Computed values

Formula, Symmetry, Functional, Result
C4H4CdN4O6, P2_1/c, r2SCAN+rVV10, in-plane electron effective mass 2.7 m₀; conduction-band density-of-states effective mass 6.9 m₀; effective DOS N_c (T = 300 K) 4.5e+20 per cm³; energy of the next conduction band above the lowest one 0.00 eV; valence-band density-of-states effective mass 27 m₀; hole effective density of states (Nv) at 300 K 3.6e+21 per cm³
Tl2TcBr2F4, C2/m, r2SCAN+rVV10, in-plane electron effective mass 5.3 m₀; conduction-band density-of-states effective mass 2.6 m₀; effective DOS N_c (T = 300 K) 1.1e+20 per cm³; energy of the next same-spin conduction band above the lowest conduction band 0.02 eV; hole effective mass m_h* 3.9 m₀; in-plane hole mass 2.9 m₀
CuAsS2, Pnma, r2SCAN+rVV10, in-plane electron effective mass 0.31 m₀; conduction-band density-of-states effective mass 2.2 m₀; effective DOS N_c (T = 300 K) 8.4e+19 per cm³; energy of the next conduction band above the lowest one 0.00 eV; hole effective mass m_h* 0.90 m₀; in-plane hole mass 0.65 m₀
Ac2SnBr8, C2/m, r2SCAN+rVV10, in-plane electron effective mass 0.91 m₀; conduction-band density-of-states effective mass 1.9 m₀; effective DOS N_c (T = 300 K) 6.5e+19 per cm³; energy of the next conduction band above the lowest one 0.53 eV; hole effective mass m_h* 7.5 m₀; in-plane hole mass 5.2 m₀
At2 Ge1 H2, C2/m, r2SCAN+rVV10, in-plane electron effective mass 0.17 m₀; conduction-band density-of-states effective mass 0.34 m₀; effective DOS N_c (T = 300 K) 5.1e+18 per cm³; energy of the next conduction band above the lowest one 0.77 eV; hole effective mass m_h* 1.1 m₀; in-plane hole mass 0.73 m₀
LaSbO3, P21/m, r2SCAN+rVV10, in-plane electron effective mass 0.95 m₀; conduction-band density-of-states effective mass 1.7 m₀; effective DOS N_c (T = 300 K) 5.4e+19 per cm³; energy of the next conduction band above the lowest one 1.42 eV; hole effective mass m_h* 1.0 m₀; in-plane hole mass 0.69 m₀
C4H5CuN2S3, P2_1/c, r2SCAN+rVV10, in-plane electron effective mass 4.6 m₀; conduction-band density-of-states effective mass 4.5 m₀; effective DOS N_c (T = 300 K) 2.4e+20 per cm³; energy of the next conduction band above the lowest one 0.00 eV; hole effective mass m_h* 1.6 m₀; in-plane hole mass 1.2 m₀
Y2NBr3, C2/m, r2SCAN+rVV10, in-plane electron effective mass 1.4 m₀; conduction-band density-of-states effective mass 1.5 m₀; effective DOS N_c (T = 300 K) 4.7e+19 per cm³; energy of the next conduction band above the lowest one 1.29 eV; hole effective mass m_h* 3.1 m₀; in-plane hole mass 2.1 m₀
Li1 O1 S1 Sb1, Pca2_1, r2SCAN+rVV10, in-plane electron effective mass 0.29 m₀; conduction-band density-of-states effective mass 2.0 m₀; effective DOS N_c (T = 300 K) 7e+19 per cm³; energy of the next conduction band above the lowest one 0.00 eV; hole effective mass m_h* 0.85 m₀; in-plane hole mass 0.72 m₀
Br4 I1 In1, C2/c, r2SCAN+rVV10, in-plane electron effective mass 1.9 m₀; conduction-band density-of-states effective mass 3.5 m₀; effective DOS N_c (T = 300 K) 1.7e+20 per cm³; energy of the next conduction band above the lowest one 0.08 eV; hole effective mass m_h* 3.2 m₀; in-plane hole mass 2.3 m₀
F1 Fe1 O1, Pmmn, r2SCAN+U+rVV10, in-plane electron effective mass 3.3 m₀; conduction-band density-of-states effective mass 10 m₀; effective DOS N_c (T = 300 K) 8.1e+20 per cm³; energy of the next same-spin conduction band above the lowest conduction band 0.04 eV; hole effective mass m_h* 3.6 m₀; in-plane hole mass 2.8 m₀
Na2Mg(H2P2O7)2·4H2O, P2_1/m, r2SCAN+rVV10, in-plane electron effective mass 0.54 m₀; conduction-band density-of-states effective mass 0.53 m₀; effective DOS N_c (T = 300 K) 9.7e+18 per cm³; energy of the next conduction band above the lowest one 1.01 eV; in-plane hole mass 47 m₀; valence-band density-of-states effective mass 16 m₀
PuB2O6, C2, r2SCAN+rVV10, in-plane electron effective mass 12 m₀; conduction-band density-of-states effective mass 16 m₀; effective DOS N_c (T = 300 K) 1.7e+21 per cm³; energy of the next same-spin conduction band above the lowest conduction band 0.82 eV; energy separation to the opposite-spin conduction band minimum 0.38 eV; hole effective mass m_h* 4.9 m₀
Br3 I1 V2, C2/m, r2SCAN+U+rVV10, in-plane electron effective mass 1.7 m₀; conduction-band density-of-states effective mass 4.7 m₀; effective DOS N_c (T = 300 K) 2.5e+20 per cm³; energy of the next same-spin conduction band above the lowest conduction band 0.03 eV; hole effective mass m_h* 5.8 m₀; in-plane hole mass 4.0 m₀
Br2 La1 S2 Sb1, P2_1/c, r2SCAN+rVV10, in-plane electron effective mass 3.3 m₀; conduction-band density-of-states effective mass 3.6 m₀; effective DOS N_c (T = 300 K) 1.7e+20 per cm³; energy of the next conduction band above the lowest one 0.00 eV; hole effective mass m_h* 2.4 m₀; in-plane hole mass 2.0 m₀
C9H10CoO9, P-1, r2SCAN+U+rVV10, in-plane electron effective mass 5.1 m₀; conduction-band density-of-states effective mass 2.3 m₀; effective DOS N_c (T = 300 K) 8.6e+19 per cm³; energy of the next same-spin conduction band above the lowest conduction band 0.15 eV; energy separation to the opposite-spin conduction band minimum 0.10 eV; hole effective mass m_h* 22 m₀
Pt2 S6 Sn1, C2/m, r2SCAN+rVV10, in-plane electron effective mass 0.64 m₀; conduction-band density-of-states effective mass 1.2 m₀; effective DOS N_c (T = 300 K) 3.4e+19 per cm³; energy of the next conduction band above the lowest one 0.24 eV; hole effective mass m_h* 1.3 m₀; in-plane hole mass 2.4 m₀
C7H7LiO4, P2_1/c, r2SCAN+rVV10, in-plane electron effective mass 4.2 m₀; conduction-band density-of-states effective mass 3.8 m₀; effective DOS N_c (T = 300 K) 1.8e+20 per cm³; energy of the next conduction band above the lowest one 0.00 eV; hole effective mass m_h* 15 m₀; in-plane hole mass 11 m₀
CuPuCl6, C2/m, r2SCAN+rVV10, in-plane electron effective mass 4.8 m₀; conduction-band density-of-states effective mass 8.2 m₀; effective DOS N_c (T = 300 K) 5.9e+20 per cm³; energy of the next same-spin conduction band above the lowest conduction band 0.03 eV; energy separation to the opposite-spin conduction band minimum 1.42 eV; hole effective mass m_h* 2.1 m₀
Pt2 Se3 Te1, C2/m, r2SCAN+rVV10, in-plane electron effective mass 0.39 m₀; conduction-band density-of-states effective mass 1.1 m₀; effective DOS N_c (T = 300 K) 2.9e+19 per cm³; energy of the next conduction band above the lowest one 0.37 eV; hole effective mass m_h* 0.85 m₀; in-plane hole mass 0.82 m₀
Cl2 Ni5 O12 Te4, C2/c, r2SCAN+U+rVV10, in-plane electron effective mass 13 m₀; conduction-band density-of-states effective mass 8.2 m₀; effective DOS N_c (T = 300 K) 5.9e+20 per cm³; energy of the next same-spin conduction band above the lowest conduction band 0.11 eV; hole effective mass m_h* 8.9 m₀; in-plane hole mass 6.2 m₀
Al2 H4 O9 Si2, Cc, r2SCAN+rVV10, in-plane electron effective mass 0.49 m₀; conduction-band density-of-states effective mass 0.48 m₀; effective DOS N_c (T = 300 K) 8.4e+18 per cm³; energy of the next conduction band above the lowest one 0.65 eV; hole effective mass m_h* 16 m₀; in-plane hole mass 12 m₀
Ca1 Cl4 Mn1, P2/m, r2SCAN+U+rVV10, in-plane electron effective mass 1.4 m₀; conduction-band density-of-states effective mass 3.8 m₀; effective DOS N_c (T = 300 K) 1.8e+20 per cm³; energy of the next same-spin conduction band above the lowest conduction band 0.39 eV; hole effective mass m_h* 2.8 m₀; in-plane hole mass 2.2 m₀
Bi1 I1 S1, P2_1/m, r2SCAN+rVV10, in-plane electron effective mass 0.24 m₀; conduction-band density-of-states effective mass 0.41 m₀; effective DOS N_c (T = 300 K) 6.7e+18 per cm³; energy of the next conduction band above the lowest one 0.75 eV; hole effective mass m_h* 1.4 m₀; in-plane hole mass 1.5 m₀
P2TeO7, P-1, r2SCAN meta-GGA, in-plane electron effective mass 1.9 m₀; conduction-band density-of-states effective mass 1.7 m₀; effective DOS N_c (T = 300 K) 5.6e+19 per cm³; energy of the next conduction band above the lowest one 0.37 eV; hole effective mass m_h* 3.6 m₀; in-plane hole mass 5.0 m₀
Al1 Cr1 S3, Cmc2_1, r2SCAN+rVV10, in-plane electron effective mass 1.1 m₀; conduction-band density-of-states effective mass 1.2 m₀; effective DOS N_c (T = 300 K) 3.3e+19 per cm³; energy of the next same-spin conduction band above the lowest conduction band 0.14 eV; energy separation to the opposite-spin conduction band minimum 0.65 eV; hole effective mass m_h* 3.5 m₀
Cl6 Cr1 In1, C2, r2SCAN+U+rVV10, in-plane electron effective mass 23 m₀; conduction-band density-of-states effective mass 15 m₀; effective DOS N_c (T = 300 K) 1.4e+21 per cm³; energy of the next same-spin conduction band above the lowest conduction band 0.02 eV; hole effective mass m_h* 13 m₀; in-plane hole mass 14 m₀
I1 O1 U1, C2/m, r2SCAN+rVV10, in-plane electron effective mass 4.5 m₀; conduction-band density-of-states effective mass 7.9 m₀; effective DOS N_c (T = 300 K) 5.6e+20 per cm³; energy of the next same-spin conduction band above the lowest conduction band 0.00 eV; hole effective mass m_h* 11 m₀; in-plane hole mass 7.2 m₀
CrH2P3O10·2H2O, P2/c, r2SCAN+U+rVV10, in-plane electron effective mass 14 m₀; conduction-band density-of-states effective mass 8.7 m₀; effective DOS N_c (T = 300 K) 6.5e+20 per cm³; energy of the next same-spin conduction band above the lowest conduction band 0.00 eV; energy separation to the opposite-spin conduction band minimum 0.70 eV; hole effective mass m_h* 5.9 m₀
At1 H3 Li1 N1, P2_1, r2SCAN+rVV10, in-plane electron effective mass 0.33 m₀; conduction-band density-of-states effective mass 0.31 m₀; effective DOS N_c (T = 300 K) 4.4e+18 per cm³; energy of the next conduction band above the lowest one 1.27 eV; hole effective mass m_h* 1.5 m₀; in-plane hole mass 1.1 m₀
Cd3 Cl8 Cu2, C2/m, r2SCAN+rVV10, in-plane electron effective mass 0.33 m₀; conduction-band density-of-states effective mass 0.35 m₀; effective DOS N_c (T = 300 K) 5.1e+18 per cm³; energy of the next conduction band above the lowest one 1.08 eV; hole effective mass m_h* 6.6 m₀; in-plane hole mass 4.6 m₀
P1 Se4 Y1, P-1, r2SCAN+rVV10, in-plane electron effective mass 0.62 m₀; conduction-band density-of-states effective mass 1.4 m₀; effective DOS N_c (T = 300 K) 4e+19 per cm³; energy of the next conduction band above the lowest one 0.55 eV; hole effective mass m_h* 1.6 m₀; in-plane hole mass 1.4 m₀